First-principles data

## amorphous In-Ga-Zn-O (In:Ga:Zn = 3:2:1), O atom (neighbours Ga at 1.84 Å (which has 3 O), Ga at 1.92 Å (4 O), In at 2.12 Å (6 O); 2.73 Å from the defect) at an O vacancy (charge +1; the missing O was bonded to 3 In and 1 Ga; nearest metals Ga at 1.8 Å, In at 2.3 Å, In at 2.6 Å, In at 2.7 Å and In at 3.7 Å)
HSE06 on r²SCAN geometries results
remark: not checked against measurements; a learned potential made the glass; this form is never the stable one in HSE06
A_iso(¹⁷O): -71.3 MHz
smallest-magnitude principal value of the ¹⁷O hyperfine tensor: -61.9 MHz
principal ¹⁷O hyperfine coupling constant of intermediate magnitude: -62.5 MHz
principal ¹⁷O HFCC (largest in magnitude): -89.5 MHz

## atomic O adsorbed on bare α-Al2O3(0001), coverage 0.73 per nm²
RPA+rSE@PBEsol//r²SCAN+rVV10 results
remark: not checked against measurements
adsorbate binding energy Eb (more negative = stronger binding): -1.95 eV

## α-cristobalite SiO2(101) surface with 4.9 single silanol groups per nm², C atom (in a molecule with no bond to the surface; bonded to H, 2 C and Ru; C-C 1.44 to 1.52 Å, C-Ru 2.16 Å; one of 4 alike) of intact adsorbed (benzene)(1,3-cyclohexadiene)ruthenium, coverage 0.61 per nm²
HSE06 ΔSCF on r²SCAN+rVV10 geometries results
remark: its lab check passed, but had no case like this
C 1s core-electron binding energy (CEBE) from the adsorbate-free substrate's vacuum level on a scale anchored to one measured line: 289.35 eV

## interstitially incorporated Rh in amorphous Si3N4, Fermi level at mid-gap
DFT-r2SCAN results
remark: not checked against measurements; a learned potential made the glass; no lower charge was tried; the guest binds to a flaw of the glass in some cells
q of the most stable charge state: -1 e

## aqueous cleavage of the Si-O bond of Si(CH2SiH3)(OH)2-OSiH3 (a cluster model of a low-k film or a silane's monolayer) by OH⁻, 3 further explicit waters, etchant at 1 mol/L, associative path
LC-ωPBE-D3(BJ)/SMD//B3LYP-D4 results
remark: this method missed its lab check
relative Gibbs energy of the pre-reactive complex (25 °C, separated reactants as zero): -14.5 kJ/mol
Gibbs free energy of the first transition state (Si-O bond formation) relative to the separated reactants at 25 °C: 54.9 kJ/mol
G_rel of the intermediate (adduct, 25 °C, separated reactants as reference): 31.1 kJ/mol
ΔG_TS2 relative to the free reactants (Si-O breaking, T = 25 °C): 45.0 kJ/mol
ΔGPC relative to isolated reactants (T = 25 °C): -1.9 kJ/mol

## AlMe2Cl adsorbed on 4H-SiC(000-1), with one H on each top C atom, coverage 1.02 per nm², intact
HSE06-D3//r²SCAN+rVV10 results
remark: not checked against measurements
adsorption energy relative to ½ [AlMe2Cl]2: 0.10 eV

## isolated Au adatom on Pd(111)
RPBE results
remark: the same calculation in r2SCAN+rVV10 missed its lab check on metal adatoms; the slab's magnetism may be an artefact
energy of adsorption from the free atom (negative for stable adsorption): -2.239 eV

## clean Ta-terminated θ-TaN(0001) surface with an adsorbed W_2 cluster, lowest flat-lying form
DFT-PBEsol results
minimum intra-cluster W-W bond length: 2.33 Å
shortest distance to a surface Ta atom: 2.55 Å
cluster charge by Bader (QTAIM) partitioning: -0.78 e
Σm_Hirshfeld over the cluster atoms (spin only): 0.0 μB
E_adh, frozen free-cluster reference (positive = bound): 10.77 eV

## two-atom system of uncharged Kr and Mo in free space, lowest electronic state found, relative to the separate atoms
scalar-relativistic ωB97M-V results
remark: not checked against measurements
energy relative to the separated atoms at R = 1.3 Å: 58.28 eV
energy relative to the separated atoms at R = 1.4 Å: 39.39 eV
energy relative to the separated atoms at R = 1.5 Å: 26.72 eV
energy relative to the separated atoms at R = 1.6 Å: 18.19 eV
energy relative to the separated atoms at R = 1.8 Å: 8.477 eV
energy relative to the separated atoms at R = 2 Å: 4.073 eV

## TlCu2S2 (I4/mmm, #139), r2SCAN structure
LAK + Boltzmann transport with a constant mean free path results
remark: not checked against measurements
orbital magnetoresistance with the field perpendicular to the current (three-axis average, field × mean free path = 100 T nm): 0.80 %
orbital magnetoresistance with the field perpendicular to the current (three-axis average, field × mean free path = 1000 T nm): 35 %
orbital Δρ/ρ (B ∥ I, three-axis average, Bℓ = 100 T nm): 0.48 %
orbital Δρ/ρ (B ∥ I, three-axis average, Bℓ = 1000 T nm): 19 %

## H_i in a-In-Zn-O (In:Zn = 1:2), 156-atom sample no. 6, Fermi level at the conduction band minimum, against ½H2
HSE06 (relaxed in HSE06) results
remark: a learned potential made the glass; not checked against measurements; includes a lasting rearrangement of the glass
formation energy E_f at the most favorable site for OH with two neighboring trapped electrons at charge -1: 0.60 eV

## formation of TiCpCl2* and AlCl3* from TiCpCl3* and AlCl2* on the Al-terminated γ-TiAl(110) slab
r²SCAN+rVV10//rev-vdW-DF2 results
remark: this method puts whole depositions too far uphill; the energy of spin polarization is rev-vdW-DF2's; the slab's lower magnetic state isn't used
ΔrE for separately adsorbed species: -1.12 eV

## Al-doped polar orthorhombic (Pca2_1) ZrO2 with Al on 6.25% of cation sites, compensating vacancies on 1.56% and uncompensated vacancies on 3.12% of the O sites, stress-free, one quasi-random Zr30Al2O61 cell, single domain, axis 1 the long one and 3 along the polarization as counted from fluorite
DFT-PBEsol results
remark: not checked against measurements
stiffness matrix element C44: 69 GPa
stiffness matrix element C55: 60 GPa
stiffness matrix element C66: 97 GPa

## two-atom system of uncharged Hf and Os in free space, lowest electronic state found, relative to the separate atoms
scalar-relativistic Hartree-Fock results
remark: not checked against measurements
energy relative to the separated atoms at R = 0.45 Å: 7245.5 eV
energy relative to the separated atoms at R = 0.5 Å: 5087.2 eV
energy relative to the separated atoms at R = 0.6 Å: 2571.6 eV
energy relative to the separated atoms at R = 0.7 Å: 1383.7 eV
energy relative to the separated atoms at R = 0.8 Å: 780.6 eV
energy relative to the separated atoms at R = 0.9 Å: 452.1 eV

## dissociative electron ionisation of isolated V(SiH3)3 (products: V(SiH3)2, SiH3⁺, 2 e⁻)
B2GP-PLYP-D3(BJ)//ωB97X-D3(BJ) results
remark: not checked against measurements; spin-contaminated
thermochemical threshold at 0 K: 9.56 eV

## a free-standing (-111) film of 6 cation layers cut from monoclinic (P21/c) HfO2, bare, doped with 1 Al for Hf and 1 interstitial H per 44 Å² cell, dopants in the middle layers
r²SCAN+rVV10 results
remark: not checked against measurements; the k-mesh can miss a band edge
ionisation energy I measured to the upper of the slab's two vacuum levels: 6.84 eV
ionisation potential referenced to the lower of the two faces' vacuum levels: 6.58 eV
depth of the conduction band minimum below the higher of the two surface vacuum levels: 2.86 eV
E_vac − E_CBM on the side where the vacuum level is lower: 2.60 eV
calculated energy band gap (counting any surface states): 4.0 eV